Within r²SCAN, a (110)-oriented YCuZrS4 surface (#74) is found to have a surface energy of 0.53 J/m2.

Ta5Mo2C5 (#139) was studied in r²SCAN, where its density equals 13.36 g/cm³, its cohesive energy equals 8.02 eV/atom and its states at Fermi level equals 0.51 per eV per atom.